Computed values

crystal & symmetry & system & theory & remark & lowest principal value of the elastic dipole (positive if it expands the crystal) (charge 0) [eV] & middle principal value of the elastic dipole (positive if it expands the crystal) (charge 0) [eV] & highest principal value of the elastic dipole (positive if it expands the crystal) (charge 0) [eV] \\
\hline
4H-SiC & P63mc & Hg on Si's site, in its lowest form at each charge & HSE & not checked against measurements & 12.6 & 12.6 & 21.8 \\